Q: What does PBEsol (partly with r2SCAN force constants) + T-matrix give for In_Al in zinc-blende aluminum phosphide (neutral) (remark: not checked against measurements)?
A: The lowest phonon scattering resonance frequency (sharp or broad) from phase-shift analysis is 2.3 THz.

Task: estimate the PBEsol (partly with r2SCAN force constants) + T-matrix result for Li_i in magnesium oxide (charge +1) (remark: not checked against measurements; the defect's scattering is probably a little low; a charged defect's resonance can depend on the cell's size).
Answer: lowest phonon scattering resonance frequency (sharp or broad) from phase-shift analysis 7.0 THz